Simulation summary

A neutral Se vacancy in Ge4SSeTe2 [R3m] (32-atom cell, from the pure elements) was studied in hybrid DFT (HSE06) (remark: doubtful: it includes the strain energy of another functional's geometry), where its defect formation energy equals 1.47 eV.